First-principles data

- Ge monomer on Rh(100): transition-state theory on r2SCAN+rVV10 (remark: this method missed its lab check on barriers; the program warned about an electronic state) rate per path of hopping in the easiest direction (25 °C) 5.2e-05 s⁻¹, rate per path of hopping in the easiest direction (100 °C) 0.13 s⁻¹, rate per path of hopping in the easiest direction (250 °C) 1000 s⁻¹, rate per path of hopping in the easiest direction (400 °C) 140000 s⁻¹
- baddeleyite (zirconia), defect pair of substitutional Cl on the O site and a F interstitial, charge -1, spin 1/2, on the O site with 3 Zr at a mean 2.09 Å, about C1 symmetry, nucleus: Zr with 7 O at 2.05 to 2.28 Å, 5.63 Å from the atom with the most spin: r2SCAN on HSE06 geometries (remark: not checked against measurements) quadrupole coupling eQVzz/h of ⁹¹Zr -23.4 MHz
- CH<sub>3</sub>C(CH<sub>2</sub>)CH<sub>3</sub>_ads on nickel (111): rev-vdW-DF2 (remark: this method missed its lab check on binding energies) harmonic free energy of adsorption at 10 Pa (200 °C) 0.16 eV, harmonic free energy of adsorption at 10 Pa (300 °C) 0.43 eV, harmonic free energy of adsorption at 10 Pa (400 °C) 0.70 eV
- amorphous oxide of In and Ga in the atomic ratio 1:2, O atom (bonded to 3 Ga at 1.88 to 1.92 Å), melt-quench model no. 4, without defects: LAK on r2SCAN geometries (remark: such values missed their lab check; a learned potential made the glass) quadrupole coupling C_Q of ¹⁷O 4.76 MHz
- extra cobalt atom in organosilicate glass (SiCOH) with one methyl group per three Si, charge 0 e, most stable site in each amorphous cell, cell-averaged: DFT (r2SCAN) (remark: this method missed its lab check; the glass is a bond-switching model) distance from Co to its nearest atom 1.74 Å
- beta-silicon nitride, defect pair of substitutional P on the Si site and an O interstitial, charge 0, Cs symmetry, local vibrational mode: the highest of 3, mainly a stretch of P-O: DFT (r2SCAN) share of the mode's kinetic energy (on the defect's O) 0.60, share of the mode's kinetic energy (on the defect's P) 0.33, angle of the motion from the c axis (for the defect's O) 90 degrees
- pristine Ir(111) slab, band of the C-C stretch of CH bonded to two C and Ir (mixed with the C-C stretch of C bonded to three C; one mode per cell) at the reacting site after the step Pt(MeCp)Me3 → Pt(MeCp)Me2* + Me*, cell covering 1.0 square nanometres: rev-vdW-DF2 (remark: such values missed their lab check in r2SCAN+rVV10; other bonds also changed, which the equation doesn't show; the product may have lower forms) harmonic wavenumber 1290 cm-1
- HF<sub>2</sub>⁻-induced splitting of Si(OH)F<sub>2</sub>-GeH<sub>3</sub> (SiGe model cluster) at its Si–Ge bond under aqueous conditions, 3 extra explicit H2O, [etchant] = 1 M, associative pathway: ωB97M-V/SMD//B3LYP-D4 (remark: this method missed its lab check) Gibbs energy of the first transition state relative to the separated reactants (Si-F forms, 25 °C) 15.5 kJ/mol, Gibbs energy of the first intermediate relative to the separated reactants (adduct, 25 °C) -2.8 kJ/mol, Gibbs energy of the second transition state relative to the separated reactants (Si-F forms and 4 H transfers, 25 °C) 32.8 kJ/mol, Gibbs energy of the second intermediate relative to the separated reactants (adduct, 25 °C) -18.5 kJ/mol, Gibbs energy of the third transition state relative to the separated reactants (Si-Ge breaks, 25 °C) 24.4 kJ/mol, Gibbs energy of the third intermediate relative to the separated reactants (with the bond broken and a new group on the center, 25 °C) 8.6 kJ/mol
- a-Si<sub>2</sub>N<sub>2</sub>O slab carrying 1.7 NH<sub>2</sub>, 3.4 OH and 3.4 NH per nm² of surface, etch step (*O)SiF3 + HCl(g) → *OH + SiClF3(g) (HCl breaking the last Si-O back bond; once the site has reacted with 2 HF; the site also has a dative bond to *NH2), the Si whose 1.77 Å bond is severed, initially bonded to F (1.64, 1.64, 1.67 Å), N (1.75 Å) and O (1.77 Å), simulation cell of 1.18 nm²: r2SCAN+rVV10 (remark: one patch of a glass that a learned potential made; one site of one small amorphous model; the reference surface relaxed to a lower form; the surface is metastable, as it has a lower form) zero-point correction to the transition-state energy (relative to the separated reactants) -0.02 eV
- H/Si<sub>0.5</sub>Ge<sub>0.5</sub>(100)-(2×1) (1 H per dimer atom) + HCl (4.9 nm⁻²), recoil ejection of SiHCl2 from the surface, whole SiHCl<sub>2</sub> group kicked along the outward surface normal, 1 Si–Ge bond to the surface, group's Si atom 2.42 Å below the topmost atom, 1.22 nm² cell, 0 K: r2SCAN molecular dynamics (remark: not checked against measurements) outward kinetic energy left to the SiHCl2 once it has escaped (estimated after a recoil of 3.079 eV) 0.22 eV, outward kinetic energy left to the SiHCl2 once it has escaped (estimated after a recoil of 3.73 eV) 0.90 eV
- substitutional N on an O site near the amorphous HfO<sub>2</sub>/amorphous InGaZn<sub>4</sub>O<sub>7</sub> interface, depth in a-InGaZn<sub>4</sub>O<sub>7</sub> = 0.5 Å, relative to interface 1: DFT (r2SCAN) (remark: one site in one model; one charge is only metastable; the glass itself may hold the carrier; the defect moves or rebonds away from this site; its depth differs with its charge; the same calculation in HSE06 missed its lab check) transition level above valence band of amorphous InGaZn4O7 (+3/+2) 1.56 eV
- alpha-quartz silica (No. 154), defect pair of substitutional Mg on the Si site and substitutional S on the O site, charge -1, spin 1/2, about C1 symmetry, nucleus: O with 1 Si at 1.57 Å and 1 Mg at 1.89 Å, 2.67 Å from the atom with the most spin: r2SCAN on HSE06 geometries quadrupole coupling eQVzz/h of ¹⁷O -2.19 MHz, net spin on the atom (in its Voronoi cell) 0.142 electrons
- hexagonal gallium nitride (No. 186), H_i at a pure-edge threading dislocation with b = 1/3⟨11-20⟩, Burgers vector 1/3⟨11-20⟩, line along [0001], glide plane (1-100), core structure: 8 ring, one defect per 10.4 Å of line: DFT (r2SCAN) (remark: this method missed its lab check in Si; the clean core has a lower form, which was corrected for; the core shifts or is rebuilt, so it depends on the defects' spacing) binding energy to the dislocation (positive if they attract, Fermi level 0.5 eV above the valence band) 2.57 eV, binding energy to the dislocation (positive if they attract, Fermi level 2.03 eV above the valence band) 3.57 eV
- In-Ga-Zn oxide (amorphous, 5:1:6 metal atomic ratio), O atom (bonded to 3 In and 1 Zn; 2.93 Å from the defect) at an O vacancy holding two H (charge 0; as one H on metal and a hydroxyl; the missing O was bonded to 2 In and 1 Ga; nearest metals Ga at 1.9 Å, In at 2.3 Å, In at 2.5 Å, Zn at 3.2 Å and Zn at 3.8 Å): HSE06 on r2SCAN geometries (remark: such values missed their lab check; a learned potential made the glass; it may ionize in a larger cell) quadrupole coupling C_Q of ¹⁷O 3.84 MHz
- In-Ga-Zn oxide (amorphous, 1:3:6 metal atomic ratio), Zn atom (neighbours O at 1.88, 1.93 and 2.00 Å; nearest metal Zn at 2.63 Å; 1.56 Å from the defect) at an O vacancy with one H 4.0 Å away (charge 0; as H on metal; the missing O was bonded to 1 Ga and 3 Zn; the metals nearest to the vacant site are Zn at 1.6 Å, Zn at 1.7 Å, Zn at 1.8 Å, Zn at 3.5 Å and Zn at 3.5 Å): DFT (r2SCAN) (remark: not checked against measurements; a learned potential made the glass; the isotropic part lacks core polarization; this form is never the stable one in HSE06) isotropic ⁶⁷Zn hyperfine coupling 52.4 MHz, principal ⁶⁷Zn hyperfine value (smallest in size) 39.4 MHz, principal ⁶⁷Zn hyperfine value (middle in size) 48.9 MHz, principal ⁶⁷Zn hyperfine value (largest in size) 68.9 MHz
- the reaction Ru(CH2CHCH2)2(cod)* → Ru(CH2CHCH2)(CH2CCH2)(cod)* + H* on Ru(0001) precovered with 7.5 CO per nm², 1.59 nm² cell, cod: 1,5-cyclooctadiene: optB88-vdW//rev-vdW-DF2 (remark: the same calculation in rev-vdW-DF2 missed its lab check on clean surfaces' barriers) activation barrier from the adsorbed reactant 0.64 eV
- AbbA CaB-stacked ZrSSe/GaSe heterobilayer with ZrSSe on top, ordered Se-Zr-S from the bottom, stacking listed bottom to top, anions in uppercase, layers strained to a common in-plane lattice constant: optB86b-vdW (remark: not checked against measurements) calculated band gap 0.55 eV
- V_O plus 2 N replacing 2 neighboring O, near the a-Al<sub>2</sub>O<sub>3</sub>/a-InGaZnO<sub>4</sub> heterointerface, depth in a-InGaZnO<sub>4</sub> = 6.4 Å, relative to interface 1: HISS (remark: one site in one model; a nearby site is lower; a lower state of another sort isn't counted; includes a wider rearrangement of the stack; an unsure charge correction; the same calculation in HSE06 missed its lab check) transition level above valence band of amorphous InGaZnO4 (+6/+5) 1.60 eV
- amorphous In-Ga-Zn oxide (In:Ga:Zn = 2:3:1), O atom (bonded to 2 In and 1 Ga; 3.32 Å from the defect) at an O vacancy (charge +2; the missing O was bonded to 2 In and 1 Ga; nearest metals In at 1.7 Å, Ga at 2.1 Å, In at 2.5 Å, Ga at 2.8 Å and Zn at 3.0 Å): HSE06 on r2SCAN geometries (remark: such values missed their lab check; a learned potential made the glass; includes a lasting rearrangement of the glass) quadrupole coupling C_Q of ¹⁷O 5.26 MHz
- monoclinic HfO2(001) on amorphous SiO2, Si atom (bonded to 4 O at 1.57 to 1.75 Å; 2.6 Å from the defect's centre; 1.1 Å into the amorphous SiO2 from the interface) at an O vacancy (charge +2; 1.9 Å into the amorphous SiO2 from the interface) in a stack: PBEsol ΔSCF on HSE06 geometries (remark: atoms' shifts narrowly missed their lab check; one small model of the interface; includes a wider rearrangement of the stack; the frozen core made Si's shifts 12% too large in test molecules) core-level Si 2p binding-energy shift (relative to the same atom without the defect) 1.21 eV, initial-state part of the Si 2p shift (relative to the same atom without the defect) 1.32 eV, final-state (screening) part of the Si 2p shift (relative to the same atom without the defect) -0.11 eV
- m-hafnium oxide, substitutional Se on the O site, charge -1, spin 1/2, on the O site with 3 Hf at a mean 2.08 Å, about C1 symmetry, nucleus: Se with 4 Hf at 2.45 to 2.96 Å and 3 O at 2.66 to 2.78 Å, part of the defect, 2.47 Å from the atom with the most spin: PBEsol on HSE06 geometries (remark: the isotropic part lacks core polarization; in a test radical the isotropic part was over 25% off the all-electron value) isotropic ⁷⁷Se hyperfine coupling a -14.4 MHz, axial ⁷⁷Se hyperfine coupling b (A∥ = a + 2b) -1.40 MHz
- hexagonal lanthanum oxide, substitutional Bi on the La site, charge +1, spin 1/2, about C3v symmetry, nucleus: La with 7 O at 2.35 to 2.71 Å, 2.48 Å from the atom with the most spin, mean of 6 alike: hybrid DFT (HSE06) (remark: this charge is never the stable one; the isotropic part lacks core polarization) isotropic ¹³⁹La hyperfine coupling a -0.47 MHz, axial ¹³⁹La hyperfine coupling b (A∥ = a + 2b) 1.36 MHz
- glassy Ga<sub>2</sub>O<sub>3</sub>, Ga atom (bonded to 4 O; 3.58 Å from the defect) at interstitial H (charge +1; as a hydroxyl; nearest metals Ga at 2.4 Å, Ga at 2.5 Å, Ga at 2.7 Å, Ga at 3.0 Å and Ga at 3.5 Å): LAK on r2SCAN geometries (remark: such values missed their lab check; a learned potential made the glass; includes a lasting rearrangement of the glass) quadrupole coupling C_Q of ⁷¹Ga 15.3 MHz
- In<sub>2</sub>O<sub>3</sub> (Ia-3) doped with selenium to 9.5×10²⁰ cm⁻³ (3.12% of the indium sites), periodic array of neutral dopants, site beside 6 O, at the undoped r2SCAN lattice, lowest competing form, site symmetry 2: DFT (r2SCAN) (remark: not checked against measurements) energy relative to the preferred form with site symmetry 1 0.26 eV, mean nearest-neighbor distance of Se 2.129 Å, shortest nearest-neighbor distance of Se 1.816 Å, longest nearest-neighbor distance of Se 2.356 Å, displacement of Se from the lattice site 0.14 Å